DFT results

formula, case, functional, remark, "calculated carrier-induced bandgap shift at matched electron density (undoped host, uniform neutralising background) [eV]", blue shift of the absorption edge of the undoped host at the same electron concentration in jellium [eV], conductivity effective mass of the undoped host with an equal electron concentration in jellium [mₑ], "unscreened ħω_p (undoped host, same electron count, jellium background) [eV]"
GaN (space group P63mc) with 1.39% Te occupancy of the N sites (6.1×10²⁰ Te atoms per cm³), "without spin-orbit coupling, periodic arrangement of neutral dopant atoms, undoped bulk r2SCAN cell dimensions", DFT (r2SCAN), the same calculation in HSE06 missed its lab check, -0.012, 1.079, 0.370, 1.51